At the DFT-r2SCAN level, FNa5O16Si4Y4 (I-4, tetragonal) shows an Y 4d electron count per atom (filled states) of 1.1, an occupied Y 4d band center relative to the valence band maximum of -2.69 eV, a Si 3p electron count per atom (filled states) of 0.9, an occupied Si 3p band center relative to the valence band maximum of -3.56 eV, an O 2p electron count per atom (filled states) of 5.1 and an occupied O 2p band center relative to the valence band maximum of -1.95 eV.
According to DFT-r2SCAN, N3NbSr2 (Cmc21, orthorhombic) has a Nb 4d electron count per atom (filled states) of 3.3, an occupied Nb 4d band center relative to the valence band maximum of -2.62 eV, a N 2p electron count per atom (filled states) of 4.4 and an occupied N 2p band center relative to the valence band maximum of -1.50 eV.
According to DFT-r2SCAN, CScSnZr2 (P4/mmm, tetragonal) has a Sn 5p electron count per atom (filled states) of 3.1, a normalized first moment of the occupied Sn 5p projected density of states about EF of -3.21 eV, a C 2p electron count per atom (filled states) of 3.3 and a normalized first moment of the occupied C 2p projected density of states about EF of -3.56 eV.
At the DFT-r2SCAN level, HfNi2Sc3 (Pmc21, orthorhombic) shows a Sc 3d electron count per atom (filled states) of 1.9, a normalized first moment of the occupied Sc 3d projected density of states about EF of -1.53 eV, a Hf 5d electron count per atom (filled states) of 3.1, a normalized first moment of the occupied Hf 5d projected density of states about EF of -1.83 eV, a Ni 3d electron count per atom (filled states) of 8.8 and a normalized first moment of the occupied Ni 3d projected density of states about EF of -2.22 eV.
At the DFT-r2SCAN level, Ge4La2MgNi3 (P-4m2, tetragonal) shows a La 5d electron count per atom (filled states) of 2.3, a normalized first moment of the occupied La 5d projected density of states about EF of -2.66 eV, a La 4f electron count per atom (filled states) of 0.2, a normalized first moment of the occupied La 4f projected density of states about EF of -1.69 eV, a Ni 3d electron count per atom (filled states) of 8.9 and a normalized first moment of the occupied Ni 3d projected density of states about EF of -1.86 eV.
At the DFT-r2SCAN level, VNi15Al4 (P4/mmm) shows a V 3d electron count per atom (filled states) of 3.9, a normalized first moment of the occupied V 3d projected density of states about EF of -2.88 eV, a Ni 3d electron count per atom (filled states) of 8.9, a normalized first moment of the occupied Ni 3d projected density of states about EF of -2.11 eV, an Al 3p electron count per atom (filled states) of 2.4 and a normalized first moment of the occupied Al 3p projected density of states about EF of -4.36 eV.
At the DFT-r2SCAN level, BaCu2Pd3 (P6/mmm, hexagonal) shows a Ba 5p electron count per atom (filled states) of 6.0, a normalized first moment of the occupied Ba 5p projected density of states about EF of -13.03 eV, a Pd 4d electron count per atom (filled states) of 9.5, a normalized first moment of the occupied Pd 4d projected density of states about EF of -2.42 eV, a Cu 3d electron count per atom (filled states) of 9.8 and a normalized first moment of the occupied Cu 3d projected density of states about EF of -2.16 eV.
At the DFT-r2SCAN level, Al4LaRh (Cmcm, orthorhombic) shows an Al 3p electron count per atom (filled states) of 2.0 and a normalized first moment of the occupied Al 3p projected density of states about EF of -3.07 eV.
According to r2SCAN+U, Ca3Mn(SO4)2(OH)6·3H2O (P63/mmc, hexagonal) has a Mn 3d electron count per atom (filled states) of 4.8, an occupied Mn 3d band center relative to the valence band maximum of -3.39 eV, a H 1s electron count per atom (filled states) of 0.3, an occupied H 1s band center relative to the valence band maximum of -6.01 eV, a S 3p electron count per atom (filled states) of 1.2 and an occupied S 3p band center relative to the valence band maximum of -5.90 eV.
According to DFT-r2SCAN, FrRhF4 (C2/c) has a Rh 4d electron count per atom (filled states) of 7.0, an occupied Rh 4d band center relative to the valence band maximum of -2.11 eV, a F 2p electron count per atom (filled states) of 5.6 and an occupied F 2p band center relative to the valence band maximum of -4.32 eV.
According to DFT-r2SCAN, NiRbS3V (P21/m, monoclinic) has a S 3p electron count per atom (filled states) of 4.8 and a normalized first moment of the occupied S 3p projected density of states about EF of -3.37 eV.
At the r2SCAN+rVV10 level, C7H12ClNO6 (P-1, triclinic) shows a C 2p electron count per atom (filled states) of 2.5, an occupied C 2p band center relative to the valence band maximum of -5.34 eV, a H 1s electron count per atom (filled states) of 0.4, an occupied H 1s band center relative to the valence band maximum of -7.47 eV, an O 2p electron count per atom (filled states) of 4.8 and an occupied O 2p band center relative to the valence band maximum of -4.79 eV.